First-principles data

Neutral interstitial H (H$_\text{i}$) in w-AlN (36-atom cell) was studied in PBE, where its net spin magnetisation per cell equals 1 Bohr magnetons and its maximum site-projected spin moment equals 0.267 Bohr magnetons.

Within PBEsol+D3, a neutral Al interstitial in In4AlPAs4 in Cm (30-atom cell) (remark: doubtful: the moment doesn't fit the electron count, so bands are partly filled on this k-mesh) is found to have a net spin magnetisation per cell of 0.535 Bohr magnetons and a maximum site-projected spin moment of 0.019 Bohr magnetons.

Within BLYP, the neutral N vacancy (V$_\text{N}$) (next to 1 Si) in ordered Sn$_{1.5}$Si$_{1.5}$N$_{4}$ in P$\bar{6}$, hexagonal (28-atom cell) (remark: doubtful) is found to have a net spin magnetisation per cell of 0.221 Bohr magnetons and a maximum site-projected spin moment of 0.052 Bohr magnetons.

A neutral Cd vacancy (next to 1 Se and 3 Te) in Cd3SeTe2 in P3m1 (24-atom cell) was studied in PBE (remark: doubtful), where its net spin magnetisation per cell equals 0.319 Bohr magnetons and its maximum site-projected spin moment equals 0.049 Bohr magnetons.

Within PBE, N replacing O (N$_\text{O}$) (site 2 of 3) in Ta$_{2}$O$_{5}$ in Cmmm, orthorhombic (5% N) is found to have a net spin magnetisation per cell of 1.001 Bohr magnetons and a maximum site-projected spin moment of 0.456 Bohr magnetons.

Within vdW-DF-cx, P replacing S (P$_\text{S}$) (site 3 of 3) in ZrTiS$_{3}$Se in P3m1, trigonal (1 in 12) (remark: doubtful) is found to have a net spin magnetisation per cell of 0.242 Bohr magnetons and a maximum site-projected spin moment of 0.036 Bohr magnetons.

Within WC, a neutral Ge vacancy (site 1 of 2) in SiGe3O8 in Immm (36-atom cell) (remark: doubtful: the moment doesn't fit the electron count, so bands are partly filled on this k-mesh) is found to have a net spin magnetisation per cell of 3.507 Bohr magnetons and a maximum site-projected spin moment of 0.586 Bohr magnetons.

The neutral Bi vacancy (V$_\text{Bi}$) in mullite-type Bi$_{2}$Al$_{4}$O$_{9}$ (30-atom cell) was studied in r2SCAN, where its net spin magnetisation per cell equals 1 Bohr magnetons and its maximum site-projected spin moment equals 0.487 Bohr magnetons.

Within PBEsol, the neutral Sn vacancy (V$_\text{Sn}$) (site 2 of 2) in SnC in P6$_{3}$mc, hexagonal (32-atom cell) (remark: doubtful) is found to have a net spin magnetisation per cell of 0.111 Bohr magnetons and a maximum site-projected spin moment of 0.177 Bohr magnetons.

A neutral Al vacancy in AlSc4N5 in R-3m (40-atom cell) was studied in r2SCAN (remark: doubtful: the moment doesn't fit the electron count, so bands are partly filled on this k-mesh), where its net spin magnetisation per cell equals 2.654 Bohr magnetons and its maximum site-projected spin moment equals 0.323 Bohr magnetons.

I replacing Se (I$_\text{Se}$) (site 2 of 3) in In$_{3}$GaSe$_{3}$S in P3m1, trigonal (1 in 12) was studied in PBE+D3 (remark: doubtful), where its net spin magnetisation per cell equals 0.000 Bohr magnetons and its maximum site-projected spin moment equals 0.000 Bohr magnetons.

Within PBEsol+D3(BJ), Al replacing Si (Al$_\text{Si}$) in ZnSiO$_{3}$ in R32, rhombohedral (1 in 8) (remark: doubtful) is found to have a net spin magnetisation per cell of 0.005 Bohr magnetons and a maximum site-projected spin moment of 0.001 Bohr magnetons.

Within r2SCAN, N replacing O (N$_\text{O}$) (3-fold site) in Mg$_{2}$C$_{2}$O$_{3}$S$_{3}$ in C2, monoclinic (1 in 9) is found to have a net spin magnetisation per cell of 1 Bohr magnetons and a maximum site-projected spin moment of 0.438 Bohr magnetons.

Within r2SCAN, As replacing Te (As$_\text{Te}$) (next to 4 Cd) in MgCd$_{2}$SeTe$_{2}$ in P3m1, trigonal (1 in 8) (remark: doubtful: the moment doesn't fit the electron count, so bands are partly filled on this k-mesh) is found to have a net spin magnetisation per cell of 0.554 Bohr magnetons and a maximum site-projected spin moment of 0.104 Bohr magnetons.

Within LDA, the neutral In vacancy (V$_\text{In}$) in In$_{2}$GaAlO$_{6}$ in P$\bar{6}$m2, hexagonal (30-atom cell) is found to have a net spin magnetisation per cell of 3 Bohr magnetons and a maximum site-projected spin moment of 0.214 Bohr magnetons.

S replacing I (S$_\text{I}$) in BiTeI in P6$_{3}$mc, hexagonal (1 in 8) was studied in PBE+D3 (remark: doubtful: the moment doesn't fit the electron count, so bands are partly filled on this k-mesh), where its net spin magnetisation per cell equals 0.889 Bohr magnetons and its maximum site-projected spin moment equals 0.305 Bohr magnetons.

A neutral Li-on-Nb antisite defect (Li$_\text{Nb}$) in Li$_{2}$TaNbO$_{6}$ in R3, rhombohedral (40-atom cell) was studied in PBE (remark: doubtful: the run may have ended in a false, metastable or unconverged electronic or spin state), where its net spin magnetisation per cell equals 0.003 Bohr magnetons and its maximum site-projected spin moment equals 0.000 Bohr magnetons.

Ga replacing Cd (Ga$_\text{Cd}$) (site 5 of 6) in Cd$_{3}$S$_{2}$Se in P3m1, trigonal (1 in 18) was studied in PBE (remark: doubtful: the moment doesn't fit the electron count, so bands are partly filled on this k-mesh), where its net spin magnetisation per cell equals 0.555 Bohr magnetons and its maximum site-projected spin moment equals 0.091 Bohr magnetons.

N substituting for O in ZnO in F-43m (3.7% N) was studied in PBEsol+D3, where its net spin magnetisation per cell equals 0.995 Bohr magnetons and its maximum site-projected spin moment equals 0.139 Bohr magnetons.

O replacing Cl (O$_\text{Cl}$) in BeCl$_{2}$ in C2/c, monoclinic (1 in 20) was studied in r2SCAN+D3(BJ), where its net spin magnetisation per cell equals 1 Bohr magnetons and its maximum site-projected spin moment equals 0.689 Bohr magnetons.

Within LAK, the neutral Li vacancy (V$_\text{Li}$) in LiNbF$_{6}$ in R$\bar{3}$, rhombohedral (32-atom cell) is found to have a net spin magnetisation per cell of 1 Bohr magnetons and a maximum site-projected spin moment of 0.092 Bohr magnetons.

Within PBE+D3(BJ), Sb replacing Mo (Sb$_\text{Mo}$) (next to 6 S) in MoSSe in P$\bar{6}$m2, hexagonal (1 in 8) (remark: doubtful) is found to have a net spin magnetisation per cell of 0.185 Bohr magnetons and a maximum site-projected spin moment of 0.035 Bohr magnetons.

Within PBE, a neutral F interstitial (F$_\text{i}$) in KAuF$_{4}$ in I4/mcm, tetragonal (24-atom cell) is found to have a net spin magnetisation per cell of 1 Bohr magnetons and a maximum site-projected spin moment of 0.406 Bohr magnetons.

A neutral N vacancy (next to 1 Ge) in Zr3Ge3N8 in R3 (28-atom cell) was studied in PBEsol (remark: doubtful: the moment doesn't fit the electron count, so bands are partly filled on this k-mesh), where its net spin magnetisation per cell equals 0.746 Bohr magnetons and its maximum site-projected spin moment equals 0.158 Bohr magnetons.

Within r2SCAN+D3(BJ)-ATM, a neutral Sr vacancy in SrHfO3 in Pnma (40-atom cell) is found to have a net spin magnetisation per cell of 2 Bohr magnetons and a maximum site-projected spin moment of 0.186 Bohr magnetons.

Within PBE, the neutral Cu vacancy (V$_\text{Cu}$) (site 1 of 2) in NaLiCu$_{2}$O$_{4}$ in P$\bar{1}$, triclinic (24-atom cell) is found to have a net spin magnetisation per cell of 2.999 Bohr magnetons and a maximum site-projected spin moment of 0.453 Bohr magnetons.

Vanadium replacing W in ordered W$_{0.5}$Mo$_{0.5}$O$_{3}$ in P4cc, tetragonal (1 in 4) was studied in PBEsol (remark: doubtful: the moment doesn't fit the electron count, so bands are partly filled on this k-mesh), where its net spin magnetisation per cell equals 0.633 Bohr magnetons and its maximum site-projected spin moment equals 0.091 Bohr magnetons.

S replacing P (S$_\text{P}$) in ordered AlP$_{0.2}$As$_{0.8}$ in R3m, rhombohedral (1 in 4) was studied in WC (remark: doubtful), where its net spin magnetisation per cell equals 0.246 Bohr magnetons and its maximum site-projected spin moment equals 0.030 Bohr magnetons.

Within vdW-DF-cx, Br replacing Se (Br$_\text{Se}$) (next to 3 Hf) in HfZrS$_{2}$Se$_{2}$ in P3m1, trigonal (1 in 8) (remark: doubtful) is found to have a net spin magnetisation per cell of 0.002 Bohr magnetons and a maximum site-projected spin moment of 0.000 Bohr magnetons.

A neutral N vacancy (next to 3 Al and 1 Ga) in YGaAl2N4 in P3m1 (32-atom cell) was studied in LDA (remark: doubtful), where its net spin magnetisation per cell equals 0.002 Bohr magnetons and its maximum site-projected spin moment equals 0.000 Bohr magnetons.

Within PBEsol, Ag replacing Cd (Ag$_\text{Cd}$) in CdHgSTe in R3m, rhombohedral (1 in 7) (remark: doubtful) is found to have a net spin magnetisation per cell of 0.187 Bohr magnetons and a maximum site-projected spin moment of 0.018 Bohr magnetons.

Cd replacing In (Cd$_\text{In}$) in InCl in Cmcm, orthorhombic (12.5% Cd) was studied in LDA (remark: doubtful: the moment doesn't fit the electron count, so bands are partly filled on this k-mesh), where its net spin magnetisation per cell equals 0.772 Bohr magnetons and its maximum site-projected spin moment equals 0.140 Bohr magnetons.